MgRh2In in Fm-3m, cubic / r2SCAN meta-GGA / total magnetic moment per atom 0.00 Bohr magnetons per atom
CaAl2SbSe4 in P-3m1, trigonal / r²SCAN+rVV10 / total magnetic moment per atom 0.00 Bohr magnetons per atom
Be4SiN4 in Pm / GGA-PBE / total magnetic moment per atom 0.00 Bohr magnetons per atom
Hf2GaSb3 in P-4m2 / r2SCAN meta-GGA / total magnetic moment per atom 0.00 Bohr magnetons per atom
hollandite-type KCr4O8 / r²SCAN+rVV10 / total magnetic moment per atom 0.69 Bohr magnetons per atom [experiment: saturation moment per atom 0.68 μB]
Pt4S3Br2 in I-4m2 / HSE06+D3 / total magnetic moment per atom 0.00 Bohr magnetons per atom
NbVCP in P-3m1, trigonal / r2SCAN meta-GGA / total magnetic moment per atom 0.00 Bohr magnetons per atom
LiCaSiB7 in Pmc21 / r2SCAN meta-GGA / total magnetic moment per atom 0.00 Bohr magnetons per atom
Li7Al in Im-3m, cubic / GGA-PBE / total magnetic moment per atom 0.00 Bohr magnetons per atom
LiNiN in P-6m2, hexagonal / GGA-PBE / total magnetic moment per atom 0.00 Bohr magnetons per atom
RbTlO2 in I-42d, tetragonal / r2SCAN meta-GGA / total magnetic moment per atom 0.00 Bohr magnetons per atom
BeTaN2 in P63mc, hexagonal / r2SCAN meta-GGA / total magnetic moment per atom 0.19 Bohr magnetons per atom
GdMgAg2 in Fm-3m, cubic / r2SCAN meta-GGA (remark: the magnetic order is undecided) / total magnetic moment per atom 1.94 Bohr magnetons per atom
FeRu in P63/mmc / GGA-PBE / total magnetic moment per atom 0.00 Bohr magnetons per atom
manganese(II) molybdate in Cmcm, orthorhombic / GGA-PBE / total magnetic moment per atom 0.00 Bohr magnetons per atom
Nb2V4O13 in Cm, monoclinic / r2SCAN meta-GGA / total magnetic moment per atom 0.21 Bohr magnetons per atom
V4Mo2Ge3C3 in P-6m2 / r2SCAN meta-GGA / total magnetic moment per atom 0.00 Bohr magnetons per atom
caesium hexafluorocobaltate(IV) in I4/mmm, tetragonal / r2SCAN meta-GGA / total magnetic moment per atom 0.11 Bohr magnetons per atom
Zr2OsTe2 in P-3m1, trigonal / r²SCAN+rVV10 / total magnetic moment per atom 0.00 Bohr magnetons per atom
Na5MnO4 in Pmn21, orthorhombic / r2SCAN meta-GGA / total magnetic moment per atom 0.00 Bohr magnetons per atom
Sr2AsCl in R-3m, rhombohedral / HSEsol / total magnetic moment per atom 0.00 Bohr magnetons per atom
Ce3Sb in Pm-3m / GGA-PBE / total magnetic moment per atom 0.66 Bohr magnetons per atom
GdNiC2 in Cc, monoclinic / r2SCAN meta-GGA / total magnetic moment per atom 0.00 Bohr magnetons per atom
Ti4TcSi2B in Ima2, orthorhombic / r2SCAN meta-GGA / total magnetic moment per atom 0.00 Bohr magnetons per atom
BaCdO2 in Pnma / HSE06 hybrid DFT / total magnetic moment per atom 0.00 Bohr magnetons per atom
ScPdSn in P-62c, hexagonal / GGA-PBE / total magnetic moment per atom 0.00 Bohr magnetons per atom
RbLiHgCl4 in Ama2, orthorhombic / r²SCAN+rVV10 / total magnetic moment per atom 0.00 Bohr magnetons per atom
Ba2BeBiN in P21/m / r²SCAN+rVV10 / total magnetic moment per atom 0.00 Bohr magnetons per atom
KAgFeTe2 in I-4m2, tetragonal / r²SCAN+rVV10 / total magnetic moment per atom 0.00 Bohr magnetons per atom
orthorhombic antiperovskite Ba3GeO / r²SCAN+rVV10 / total magnetic moment per atom 0.00 Bohr magnetons per atom
MgFeSn2O6 in P1 / r²SCAN+U / total magnetic moment per atom 0.00 Bohr magnetons per atom
IrCuB in Fddd / r2SCAN meta-GGA / total magnetic moment per atom 0.00 Bohr magnetons per atom